Calculated properties

At the DFT-PBEsol level, GaCu3Ti2 (R-3m) shows a lowest optical phonon at the zone centre (negative if imaginary) of 100.5 cm⁻¹.

According to SevenNet-l3i5 (machine-learned potential), zinc-blende BeSe (ε_biax = +2.4% in the (111) plane, all other strains zero) has a lowest optical phonon at the zone centre (negative if imaginary) of 429.5 cm⁻¹.

According to DFT-r2SCAN, MnP-type WP has a lowest optical phonon at the zone centre (negative if imaginary) of 124.6 cm⁻¹.

According to DFT-HSE06, Al2In3P2As3 (Imm2) (applied [100]–[001] shear of +1.5%) has a lowest optical phonon at the zone centre (negative if imaginary) of 49.94 cm⁻¹.

According to PET-OMAD-S (machine-learned potential), GaHf2N (P63/mmc) has a lowest optical phonon at the zone centre (negative if imaginary) of 54.19 cm⁻¹.

According to DFT-HSE06, GaMg2Si (Amm2) (-2.25% strain along [100], no Poisson relaxation) has a lowest optical phonon at the zone centre (negative if imaginary) of 128.7 cm⁻¹.

At the DFT-PBEsol level, VNb3TaN5 (P3m1) shows a lowest optical phonon at the zone centre (negative if imaginary) of 101.6 cm⁻¹.

According to DFT-PBEsol, Cu2AgAsSe4 (Pmn21) has a lowest optical phonon at the zone centre (negative if imaginary) of 32.76 cm⁻¹.